Computed values

Compound & Case & Theory & Remark & Result \\
\hline
tetragonal PbTiO3 with an oxygen vacancy at a 180° domain wall on the (110) plane & SrTiO3-clamped a and b axes, net charge +2 on the defect, crystal coordinates (0.5, 0.5, 0) in the non-polar parent cell, defect density on the wall 1 per 91 Å² & HSE06 on r²SCAN+rVV10 geometries & not checked against measurements; uncorrected for its images' field, which can attract the wall; may not be converged with the cell's length & barrier to the wall stepping through the defect in the more favorable direction 0.047 eV; activation energy for the domain wall to step through the defect (harder direction) 0.048 eV; overall activation energy for the domain wall to cross the defect, easier direction 0.729 eV; highest overall energy barrier for domain-wall motion past the defect in the harder direction 0.731 eV \\
O vacancy at the 180° domain boundary on the (010) plane in polar Pca2₁ ZrO2 & tetragonal mode preserved across the wall, polar layers in registry, charge state 0, defect at (0.25, 0.25, 0.25) in the nonpolar parent cell, 4-fold coordinated O site, one defect per 54 Å² of wall, wall motion with O remaining inside its cation tetrahedron & r²SCAN+rVV10 & not checked against measurements & barrier to the wall stepping through the defect in the more favorable direction 0.127 eV; activation energy for the domain wall to step through the defect (harder direction) 0.127 eV; overall activation energy for the domain wall to cross the defect, easier direction 0.165 eV; highest overall energy barrier for domain-wall motion past the defect in the harder direction 0.167 eV; energy barrier for moving the defect-free domain wall over the same wall area 0.096 eV \\